Simulation summary

| formula | symmetry | case | method | remark | result |
|---|---|---|---|---|---|
| C | Fd-3m, #227 | Zr on a lattice site, charge +1, spin 1/2, about Cs symmetry, nucleus: C with 4 C at 1.48 to 1.57 Å, 3.28 Å from the atom with the most spin, mean of 2 alike | HSE06 | - | isotropic ¹³C hyperfine coupling constant 11.5 MHz; dipolar ¹³C hyperfine coupling constant T (A∥ = a_iso + 2T) 0.80 MHz; site spin magnetisation (Voronoi-cell integration) 0.006 electrons; Ns↑ − Ns↓ in the atom's PAW sphere 0.002 electrons; p-orbital spin population in the atom's PAW sphere 0.003 electrons |
| 4H-SiC | P63mc | B on C's site next to Ge on Si's site, 4H polytype, charge +1, spin 1, on the hexagonal site of Si and the quasi-cubic site of C, about C1 symmetry, nucleus: C with 3 Si at 1.88 to 1.89 Å and 1 Ge at 1.96 Å, 3.18 Å from the atom with the most spin | r²SCAN on HSE06 geometries | the ground state is unsure; in a test radical the isotropic part was over 25% off the all-electron value | isotropic ¹³C hyperfine coupling constant 10.0 MHz; dipolar ¹³C hyperfine coupling constant T (A∥ = a_iso + 2T) 5.20 MHz |